DFT results

HfTeS (#156) / r²SCAN+rVV10 / sulfur 3p band centre (filled states only, Fermi level at zero) -4.30 eV
LaTiBi3 (Pbcm) / r²SCAN+rVV10 / bismuth 6s band centre (filled states only, Fermi level at zero) -10.84 eV / number of 6p electrons per bismuth atom in filled states 3.4 / bismuth 6p band centre (filled states only, Fermi level at zero) -2.46 eV
SnHfSb (#129) / r2SCAN meta-GGA / antimony 5s band centre (filled states only, Fermi level at zero) -9.19 eV / number of 5p electrons per antimony atom in filled states 3.5 / antimony 5p band centre (filled states only, Fermi level at zero) -2.60 eV
CoLaP (#194) / r2SCAN meta-GGA / phosphorus 3p band centre (filled states only, Fermi level at zero) -3.65 eV